baddeleyite-type hafnium oxide, Cuᵢ–Sr_Hf complex, charge 0, spin 1/2, about C1 symmetry, nucleus: Hf with 7 O at 2.04 to 2.29 Å, 3.77 Å from the atom with the most spin
functional: DD-PBE0 on HSE06 geometries
remark: hardly checked against measurements for such a metal; the isotropic part lacks core polarization
A_iso(¹⁷⁷Hf): 4.45 MHz
dipolar ¹⁷⁷Hf hyperfine coupling constant T (A∥ = a_iso + 2T): 0.93 MHz